First-principles data

Within PBE+D3, the (010) Hg2STe2Zn surface (Imm2) (4.4 Å film) is found to have an ionization energy of 4.48 eV.

A Fe-on-Ti substitution (Fe_Ti) (site 2 of 2) in HfO8Ti2V (Pm) (1 in 4) was studied in GGA-PBEsol (remark: doubtful: the moment doesn't fit the electron count, so bands are partly filled on this k-mesh), where its net spin moment of the cell equals 5.839 μB and its largest spin moment on one atom equals 3.855 μB.

A Sb-on-Sn substitution (Sb_Sn) in S4SnTi (P3m1) (1 in 4) was studied in r2SCAN+rVV10 (remark: doubtful: the moment doesn't fit the electron count, so bands are partly filled on this k-mesh), where its net spin moment of the cell equals 0.777 μB and its largest spin moment on one atom equals 0.103 μB.

the (0001) Ag3Au surface (P6_3/mmc) (4.7 Å film) was studied in MACE-MPA-0 (machine-learned potential), where its surface energy equals 0.67 J/m2.

Within rSCAN, C15 V2Zr (remark: doubtful) is found to have a density of states within about 0.4 eV of the Fermi level of 1.791 states/eV per atom.

Within MACE-MPA-0 (machine-learned potential), the (110) AgAl2Co surface (P4mm) (6.8 Å film) is found to have a surface energy of 1.02 J/m2.

Within revPBE, a 2D form of BN (P-6m2) (4 layers) (remark: doubtful) is found to have an ionization energy of 5.76 eV.

A Cr-on-Ir substitution (Cr_Ir) in IrO2 (P4_2/mnm) (1 in 8) was studied in GGA-PBEsol (remark: doubtful), where its net spin moment of the cell equals 1.522 μB.

The (001) surface of OsO2 (P42/mnm) (11.2 Å film) was studied in GGA-PBEsol, where its mean distance to the nearest neighbour equals 1.918 Å, its distance between the film's outermost nuclei equals 9.324 Å and its shortest distance between two atoms equals 1.837 Å.

the (11-20) L11 CuNi surface (R-3m) (4.9 Å film) was studied in r2SCAN meta-GGA, where its density of states within about 0.2 eV of the Fermi level equals 0.809 states/eV per atom, its spin polarisation near the Fermi level equals -53.38 % and its largest spin moment on one atom equals 0.741 μB.

The (10-10) surface of RhB (P63/mmc) (8.7 Å film) was studied in PET-OMat-S (machine-learned potential), where its surface energy equals 2.23 J/m2.

The (11-20) surface of MgCdS2 (P3m1) (4.1 Å film) was studied in revPBE+D3, where its theoretical smallest direct gap equals 3.112 eV.

A neutral Al vacancy (V_Al) (next to 1 As and 3 P) in ordered AlP0.5As0.5 (R3m) (28-atom cell) was studied in PBE+D3(BJ) (remark: doubtful: the moment doesn't fit the electron count, so bands are partly filled on this k-mesh), where its net spin moment of the cell equals 2.861 μB and its largest spin moment on one atom equals 0.276 μB.

Within revPBE, AuCeSn (P6_3mc) is found to have a density of states within about 0.4 eV of the Fermi level of 1.488 states/eV per atom, a spin polarisation near the Fermi level of 82.39 % and a largest spin moment on one atom of 0.928 μB.

Within MACE-MPA-0 (machine-learned potential), the (11-20) ordered AlP0.25As0.25Sb0.5 surface (R3m) (6.3 Å film) is found to have a surface energy of 0.51 J/m2.

the (110) cubic AlP surface (17.4 Å film) was studied in PBE+D3(BJ), where its theoretical band gap equals 1.20 eV. Measurements on bulk AlP (F-43m) find a band gap of 2.5 eV (300 K).